Calculated properties

crystal; symmetry; functional; result
monoclinic K2UO2I4; #12; r2SCAN+rVV10 shifted to the HSE06 gap; "refractive index n (λ → ∞) 1.93; ion-clamped dielectric constant 3.72; index of refraction at 589 nm 2.05; optical birefringence (λ → ∞) 0.185; Δn(589 nm) 0.315; threshold energy for direct absorption of 1 per micrometer 2.60 eV"
monoclinic Tl2HfO3; #11; hybrid DFT (HSE06); computed Eg 2.0 eV
Ti4C2SbAs; P-6m2; DFT (r2SCAN); "CIELAB lightness L* 75; redness (a*) 4; b* 9; C* 10"
orthorhombic Ta7Mo5; #65; DFT (r2SCAN); formation energy per atom -0.1 eV/atom
cubic ZnCoAl4O8; #216; r2SCAN+U; mean Co spin moment together with the spin it induces in its surroundings 3 Bohr magnetons
monoclinic MnV5O12; #5; hybrid DFT (HSE06); "maximum absolute local magnetic moment on Mn (atomic-sphere integration) 4.11 Bohr magnetons; maximum absolute local magnetic moment on V (atomic-sphere integration) 1.90 Bohr magnetons"
tetragonal Pd9AuBi2; #123; DFT (r2SCAN); formation energy per atom -0.2 eV/atom
triclinic Ge7Si9; #1; r2SCAN shifted to the HSE06 gap; "refractive index at 589 nm for light polarized at 4° to a 4.09; RI at 589 nm (along b) 4.09; n(589 nm) nearly ⊥ ab 4.12"
tetragonal SrCu2Se2; #139; DFT (r2SCAN); valence-band separation Ev1 − Ev2 0.00 eV
CsNb4Br11; Pmma; hybrid DFT (HSE06); "computed minimum direct energy gap 1.14 eV; computed band gap including spin-orbit coupling 1.08 eV"
monoclinic Pd2Au2Zn; #12; hybrid DFT (HSE06); computed Eg 0.0 eV
rhombohedral TaTe2; #166; r2SCAN+rVV10; "wavelength of the dip in R(λ) 450 nm; reflectivity at the dip wavelength 27 %"